Crystal  Symmetry  System  Functional  Remark  Result
H⁺ fragment ion production via e⁻ + BH<sub>3</sub>(PH<sub>3</sub>) → BH<sub>2</sub>(PH<sub>3</sub>) + H⁺ + 2e⁻ in the gas phase  -  -  PBE0-D3(BJ)//ωB97X-D3(BJ)  not checked against measurements  thermochemical threshold energy at 0 K 17.39 eV
bare Si(100), with buckled dimers (p(2×2))  -  O atom (bonded to 2 Si of the surface) of reacted N2O (split into N2 (with no bond to the surface) and O (on Si)), coverage 0.85 per nm²  r2SCAN on r2SCAN+rVV10 geometries  other products may be lower  Bader charge of O (ground state) -1.63 e; Bader charge of O (with the core hole, counting its charge) -0.98 e; adsorbate's gain of Bader electrons with the core hole (which overstates the charge transfer) 0.33
reaction [Ru(H<sub>2</sub>O)<sub>6</sub>]³⁺ + C<sub>7</sub>H<sub>4</sub>O<sub>3</sub>²⁻ ⇌ [Ru(C<sub>7</sub>H<sub>4</sub>O<sub>3</sub>)(H<sub>2</sub>O)<sub>4</sub>]⁺ + 2 H<sub>2</sub>O in aqueous solution  -  ligand, in any protonation state: salicylate  r2SCAN-D4/SMD//B3LYP-D4 with no outer waters  the same calculation in ωB97M-V/SMD missed its lab check; the method's mean absolute error on like measurements is 8.8 log units  log10 of the binding constant at 25 °C 41.5
F-43m SiGe host with boron incorporated at 3.7% of the silicon lattice positions (8.7×10²⁰ cm⁻³)  -  ordered alloy, periodically repeated neutral dopants, lattice constants fixed at the undoped r2SCAN values, no SOC  TASK on r2SCAN geometries  not checked against measurements  band velocity relative to the undoped band's (corrected for the array's band folding, at the Fermi surface) 1; spectral weight kept by the unfolded band (at the Fermi surface) 99 %; share of the band on B (at the Fermi surface) 2.0 %; share of the band on the replaced atom before doping (at the Fermi surface) 1.5 %
the gas-phase abstraction Co(tmeda)Cl2 + H → Co(tmeda)Cl + HCl  -  tmeda: tetramethylethylenediamine  ωB97M-V//ωB97X-D3(BJ)  this method missed its lab check on activation energies; the saddle lies below the separated products  activation enthalpy at 298 K (from separated reactants, triplet path) -52.9 kJ/mol
aqueous-phase reaction of HF with Si(SiH<sub>3</sub>)F<sub>2</sub>-SiH<sub>3</sub> (Si cluster model) that breaks the Si-Si bond  -  no further explicit waters, etchant at 1 mol/L, direct path with no adduct  LC-ωPBE-D3(BJ)/SMD//B3LYP-D4  this method missed its lab check  Gibbs energy barrier at 25 °C (largest rise from the reactants or any minimum reached first) 167.7 kJ/mol; log10 of the Eyring rate per bond in s⁻¹ (25 °C, 1 mol/L of etchant) -16.6
free pair of neutral silicon and krypton atoms  -  most stable electronic state found  scalar-relativistic r2SCAN  -  highest occupied orbital energy (0.2 Å apart) -4.68 eV; highest occupied orbital energy (0.25 Å apart) -4.00 eV; highest occupied orbital energy (0.3 Å apart) -4.37 eV; highest occupied orbital energy (0.35 Å apart) -4.92 eV; highest occupied orbital energy (0.4 Å apart) -4.29 eV; highest occupied orbital energy (0.45 Å apart) -3.57 eV
SiHCl<sub>3</sub> adsorbed on Si-terminated IrSi(011) (axes b < a < c)  -  -  rev-vdW-DF2  this method missed its lab check  adsorption energy (negative if bound) -0.47 eV; formation energy (against HCl(g), SiH4(g) and H2(g)) -2.89 eV
the reaction Ir(C2H4)2(acac)(g) + 7 HCOOH(g) → Ir(s) + 16 CO(g) + 29/2 H2(g)  -  acac: acetylacetonate  r2SCAN+rVV10//rev-vdW-DF2  this method missed its lab check, putting depositions too far uphill  electronic reaction energy 21.73 eV; reaction free energy with each gas at 1 bar (200 °C) 3.23 eV; reaction free energy with each gas at 1 bar (300 °C) 0.15 eV; reaction free energy with each gas at 1 bar (400 °C) -2.95 eV
reaction [TaO(OH)<sub>3</sub>(H<sub>2</sub>O)<sub>2</sub>] + HCO<sub>3</sub>⁻ + H⁺ ⇌ [Ta(HCO<sub>3</sub>)(OH)<sub>4</sub>(H<sub>2</sub>O)] + H<sub>2</sub>O in aqueous solution  -  ligand, in any protonation state: carbonate  LC-ωPBE-D3(BJ)/SMD//B3LYP-D4 with no outer waters and a literature proton hydration energy  not checked against measurements, and ωB97M-V/SMD's mean absolute error on binding constants is 8.1 log units  log10 of the equilibrium constant at 25 °C 9.8
bare (10-10) face of beta-Si<sub>3</sub>N<sub>4</sub>  -  surface Si atom (bonded to 3 N, and to Cl of the adsorbate; 0.4 Å above the adsorbate-free surface's top heavy atom) beside reacted AlMe2Cl (split into CH3Al (on N), CH3 (on Si) and Cl (on Si)), coverage 0.76 × 10¹⁴ cm⁻²  r2SCAN ΔSCF on r2SCAN+rVV10 geometries  its lab check passed, but had no case like this; other products may be lower  core-level Si 2p3/2 binding energy (from the vacuum level of the adsorbate-free surface, calibrated to one measured line) 108.35 eV; core-level Si 2p3/2 binding-energy shift (relative to the substrate's own line) 0.96 eV; initial-state part of the Si 2p3/2 shift (relative to the substrate's own line) 0.86 eV; final-state (screening) part of the Si 2p3/2 shift (relative to the substrate's own line) 0.10 eV
aluminum (Al)  Fm-3m  under [210] uniaxial tensile stress  DFT (r2SCAN)  -  Young's modulus (at small strain) 110 GPa
Ni<sub>2</sub>Al<sub>3</sub>  P-3m1  O bound to the Ni vacancy  r2SCAN+rVV10 on rescaled r2SCAN geometries  not checked against measurements  log10 of the vacancies per host atom needed to trap half of the O (100 °C) -14.9; log10 of the vacancies per host atom needed to trap half of the O (400 °C) -8.3; log10 of the vacancies per host atom needed to trap half of the O (800 °C) -5.3
NHNH_ads on molybdenum (110)  -  -  detailed balance with unit sticking on r2SCAN+rVV10//rev-vdW-DF2  the same calculation in rev-vdW-DF2 missed its lab check on binding energies  log10 of the desorption rate constant in s⁻¹ (200 °C) -24.5; log10 of the desorption rate constant in s⁻¹ (300 °C) -17.2; log10 of the desorption rate constant in s⁻¹ (400 °C) -12.2
AlH<sub>3</sub>F* on Al-terminated Al<sub>3</sub>Ta(110)  -  -  optB88-vdW//rev-vdW-DF2  the same calculation in rev-vdW-DF2 missed its lab check; some starts fell apart, so it may be short-lived  formation energy (against Al(s), HF(g) and H2(g)) -2.67 eV
non-crystalline Ta<sub>2</sub>O<sub>5</sub> with 4.7 surface OH groups per square nanometer  -  tetrakis(dimethylamido)molybdenum adsorbed, 10 Pa gas pressure, 1.27 nm² cell  transition-state theory on r2SCAN+rVV10  not checked against measurements; one patch of a glass that a learned potential made; the slab has a lower form  log10 of the equilibrium fractional coverage by the intact molecule, ignoring reactions (250 °C) -4.9